{"formula": "Cu3GaAl2Se6", "sg": "C2", "xc": "PBE0", "calculated largest spacing between adjacent energy levels near the Fermi level [eV]": 2.600, "calculated occupied-unoccupied gap [eV]": 2.600}
{"formula": "ordered Cd0.5Hg0.5Te(001) surface", "sg": "Pnma", "case": "18.0 Å film", "xc": "GGA-PBEsol", "CBM depth below vacuum [eV]": 4.12}
{"formula": "In3Al3P5As", "sg": "P1", "case": "substitutional cadmium impurity at the indium site (CdIn) (site 2 of 3), 1 in 6", "xc": "GGA-PBEsol", "energy of substitution [eV]": 1.02}
{"formula": "ZrCu5Al7", "sg": "C2", "case": "neutral copper monovacancy (VCu) (next to 7 Al and 3 Cu), 26-atom cell, from the pure elements", "xc": "r2SCAN+SOC", "remark": "doubtful: it includes the strain energy of another functional's geometry", "formation enthalpy [eV]": 1.07}
{"formula": "haydeeite (MgH6Cu3O6Cl2)", "case": "neutral magnesium antisite on the copper site (MgCu), 36-atom cell, from the pure elements", "xc": "MACE-MPA-0 (machine-learned potential)", "formation enthalpy [eV]": -4.45}
{"formula": "Pt6TeSe5", "sg": "R32", "xc": "SCAN", "remark": "doubtful: it includes the strain energy of another functional's geometry", "ΔE_mix vs. P63/mmc PtTe and P63/mmc PtSe [meV atom⁻¹]": -8.140}
{"formula": "Ba2LuBiO6", "sg": "C2/m", "case": "substitutional germanium impurity at the bismuth site (GeBi), 1 in 4", "xc": "HSE", "energy of substitution [eV]": -0.18}
{"formula": "SrCu3O4", "sg": "P4/mmm", "case": "neutral Sr interstitial, 32-atom cell, from the pure elements", "xc": "MACE-MPA-0 (machine-learned potential)", "formation enthalpy [eV]": -3.16}
{"formula": "M'-type GdTaO4", "case": "substitutional carbon impurity at the oxygen site (CO) (3-fold site), 6.25% C", "xc": "PBE0-1/3", "remark": "doubtful", "calculated largest spacing between adjacent energy levels near the Fermi level [eV]": 3.961}
{"formula": "K2InBiBr6", "sg": "R3", "case": "Sb substituting for Bi, 1 in 4", "xc": "HSE", "calculated largest spacing between adjacent energy levels near the Fermi level [eV]": 2.422, "calculated occupied-unoccupied gap [eV]": 2.422}
{"formula": "Sr2Pd2Au2As2BiSb", "sg": "Imma", "xc": "SevenNet-0 (machine-learned potential)", "V/N [Å³ per atom]": 24.4}
{"formula": "Hf3TaS7Se", "sg": "P3m1", "case": "neutral sulfur monovacancy (VS) (site 4 of 7), 36-atom cell, from the pure elements", "xc": "PET-OMAD-S (machine-learned potential)", "remark": "doubtful: it includes the strain energy of another functional's geometry", "formation enthalpy [eV]": 2.32}
{"formula": "Ta5Sn", "case": "thin film exposing the (010) face, about 14 Å thick ({110} on the underlying cubic axes), with V for the outermost Ta", "xc": "HSE", "calculated electronic band gap [eV]": 0.00}
{"formula": "ordered W0.5Mo0.5Pt2(110) surface", "sg": "P4/mmm", "case": "7.8 Å film", "xc": "r²SCAN", "near-Fermi-level density of states (DOS, window half-width ≈ 0.2 eV) [states/eV per atom]": 0.823}
{"formula": "SrAg2SiSSe3", "sg": "P1", "xc": "HSE", "lattice parameter along the a axis [Å]": 6.307, "unit-cell edge length b [Å]": 6.361, "lattice parameter c [Å]": 6.380}
{"formula": "WMoSiGe3", "sg": "Cm", "xc": "AM05", "near-Fermi-level density of states (DOS, window half-width ≈ 0.4 eV) [states/eV per atom]": 0.221}